DFT results

H-terminated Si(111) with one H per top-layer Si atom, reaction Si-H* + Hf(NEtMe)4 → Si-Hf(NEtMe)3* + HNEtMe (ligand exchange on a hydrogen-ended surface), 1.15 nm² surface cell
functional: HSE06-D3(BJ)//r2SCAN+rVV10 with a ωB97M-V cluster correction
remark: not checked against measurements
overall barrier (largest rise from any state to a later one, desorption included): 0.84 eV

hydrogen in-diffusion at the stepped Mo(321) surface, most weakly bound H adatom at a coverage of 14.4 atoms/nm² (8 per cell), the rest remaining adsorbed, from its most stable surface site to its most stable subsurface site within 2.15 Å of the surface
functional: BEEF-vdW on rescaled rev-vdW-DF2 geometries
remark: not checked against measurements
overall barrier (without zero-point energy): 0.82 eV

OH-terminated α-cristobalite SiO2(101) with 4.9 OH nm⁻² as single silanols, reaction O-SiH2(NEt2)* + OH → O-SiH(NEt2)* + H2O (hydrogen abstraction by a radical; following O-H* + SiH2(NEt2)2 → O-SiH2(NEt2)* + HNEt2; the grafted Si is bonded to one O of the surface), 1.63 nm² supercell
functional: RPBE//r2SCAN+rVV10
remark: not checked against measurements; no saddle was found
overall barrier (largest rise from any state to a later one, desorption included): 0.18 eV

fluorinated (-111) facet of m-HfO2 carrying 18.3 F per square nanometre, ligand transfer F* + BCl3 → Cl* + BFCl2, which hands Cl to a top Hf atom (originally bonded to 5 F and 3 O), 1.31 nm² surface cell
functional: HSE06-D3(BJ)//r2SCAN+rVV10
remark: r2SCAN+rVV10 missed its lab check on barriers; a lower path may exist; a surface atom is also pulled from its site; the product has a lower form; the starting site has a lower form; the surface is metastable, as it has a lower form
overall barrier (largest rise from any state to a later one, desorption included): 0.84 eV

outward C diffusion at Pd(100), 1.6 C nm⁻², initial state: lowest-energy site 2.15–4.3 Å deep, final state: lowest-energy site ≤ 2.15 Å deep
functional: rev-vdW-DF2
overall barrier (without zero-point energy): 1.15 eV
zero-point correction to the barrier: -0.01 eV
rate prefactor (300 °C): 6.6e+12 s⁻¹

N diffusion toward the bulk at the Pt(111) surface, most weakly bound N adatom at a coverage of 4.2 atoms/nm² (2 per cell), the rest remaining adsorbed, from its most stable surface site to its most stable subsurface site within 2.15 Å of the surface
functional: r2SCAN+rVV10 on rescaled rev-vdW-DF2 geometries
remark: not checked against measurements; metastable, as a structure with two adatoms bonded lies lower
overall barrier (without zero-point energy): 0.88 eV

outward N diffusion at Rh(100), 1.7 N/nm², subsurface (≤ 2.15 Å deep) → surface, most stable site of each
functional: BEEF-vdW on rescaled rev-vdW-DF2 geometries
overall barrier (without zero-point energy): 0.12 eV

outward N diffusion at Ru(0001), 5.2 N/nm² adlayer (3/cell), weakest-bound atom, 2.15–4.3 Å deep → subsurface ≤ 2.15 Å deep, most stable site of each range, rest on the surface
functional: r2SCAN+rVV10 on rescaled rev-vdW-DF2 geometries
remark: not checked against measurements
overall barrier (without zero-point energy): 1.38 eV

H-terminated Ge(100)-(2×1) (one H per dimer atom), etch step (*Ge)GeF3 + HCl(g) → *GeH + GeClF3(g) (HCl breaking the last Ge-Ge back bond; once the site has reacted with 2 HF), 1.28 nm² surface cell
functional: HSE06-D3(BJ)//r2SCAN+rVV10 with a ωB97M-V cluster correction
remark: r2SCAN+rVV10 missed its lab check on barriers; a better way to the gas may need less; other bonds change too
overall barrier (largest rise from any state to a later one, desorption included): 2.06 eV

outward O diffusion at Ir(111), O adlayer at 5.2 at./nm² (3 at./cell), only the most weakly held atom starting below the surface, from its energetically preferred site within a depth of 2.15 Å to its preferred surface site
functional: RPBE on rescaled rev-vdW-DF2 geometries
remark: not checked against measurements
overall barrier (without zero-point energy): 0.24 eV

W(110) with 8.0 F/nm² on the terrace, etch step *WOF2 + *F → WOF3(g) (the W is an adatom, and takes F from the terrace), 1.13 nm² surface cell
functional: RPBE//r2SCAN+rVV10
remark: not checked against measurements; a higher saddle may lie on the way; the open-shell product is less sure; the saddle may be that of another motion
overall barrier (largest rise from any state to a later one, desorption included): 2.29 eV

2×1-reconstructed Si0.5Ge0.5(100) surface, one H per dimer atom, etch step (*Ge)SiH3 + H(g) → *Ge• + SiH4(g) (H• breaking the last Si-Ge back bond, from the Si side; once the site has reacted with 2 H2), reactant-state bonds at one Si centre: r(Si–H) = 1.48/1.48/1.49 Å, r(Si–Ge) = 2.39 Å, cell area = 1.22 nm²
functional: rev-vdW-DF2//r2SCAN+rVV10
remark: r2SCAN+rVV10 missed its lab check on barriers; its electronic state is in doubt; no saddle was found; one random arrangement of the alloy; semilocal DFT tends to lower or remove radicals' barriers
overall barrier (largest rise from any state to a later one, desorption included): 0.25 eV

Nb(110) with 4.9 Cl/nm² on the terrace, etch step *NbO + *Cl → NbOCl(g) (the Nb is an adatom, and takes Cl from the terrace), 1.23 nm² surface cell
functional: r2SCAN+rVV10
remark: not checked against measurements; the open-shell product is less sure; the saddle may be that of another motion
overall barrier (largest rise from any state to a later one, desorption included): 5.74 eV

outward hopping of O atoms at the Al3Sc(111) surface with Al/Sc termination, 1.1 O nm⁻², initial state: lowest-energy site 2.15–4.3 Å deep, final state: lowest-energy site ≤ 2.15 Å deep
functional: RPBE on rescaled rev-vdW-DF2 geometries
remark: not checked against measurements
overall barrier (without zero-point energy): 0.17 eV

outward diffusion of H at the ferromagnetic Ni(111) surface, 2.1 H/nm², subsurface (≤ 2.15 Å deep) → surface, most stable site of each
functional: RPBE on rescaled rev-vdW-DF2 geometries
overall barrier (without zero-point energy): 0.09 eV

inward hydrogen diffusion at ScSi(010) (Sc-terminated), axes c < a < b, 1.7 H atoms/nm², from its most stable site on the surface to that up to 2.15 Å deep
functional: r2SCAN+rVV10 on rescaled rev-vdW-DF2 geometries
remark: not checked against measurements
overall barrier (without zero-point energy): 1.49 eV

hydroxylated m-ZrO2(001), OH_br density = 7.5 nm⁻² (br = bridging), reaction O-H* + Zr(NMe2)4 → O-Zr(NMe2)3* + HNMe2 (first ligand exchange), 1.07 nm² surface cell
functional: rev-vdW-DF2//r2SCAN+rVV10
remark: r2SCAN+rVV10 missed its lab check on barriers; includes a rearrangement after desorption; no saddle was found; other bonds change too; the barrier from the intact adsorbed state is unknown
overall barrier (largest rise from any state to a later one, desorption included): 0.09 eV

outward diffusion of C at the Ru/Si-terminated CsCl-type RuSi(110) surface, 1.4 C atoms/nm², from its most stable site 2.15 to 4.3 Å deep to that up to 2.15 Å deep
functional: BEEF-vdW on rescaled rev-vdW-DF2 geometries
remark: not checked against measurements
overall barrier (without zero-point energy): 1.84 eV

RuAl(110) at a terrace Br density of 1.0 per nm², etch step *AlBr + *Br → AlBr2(g) (the Al is an adatom, and takes Br from the terrace), 1.00 nm² surface cell
functional: RPBE//r2SCAN+rVV10
remark: not checked against measurements; a higher saddle may lie on the way; its electronic state is in doubt; r2SCAN+rVV10's magnetism here may be an artefact; the open-shell product is less sure
overall barrier (largest rise from any state to a later one, desorption included): 3.04 eV

inward diffusion of H at the Al/Rh-terminated RhAl(110) surface, 1.3 H atoms/nm², from its most stable site on the surface to that up to 2.15 Å deep
functional: r2SCAN+rVV10 on rescaled rev-vdW-DF2 geometries
remark: not checked against measurements
overall barrier (without zero-point energy): 1.31 eV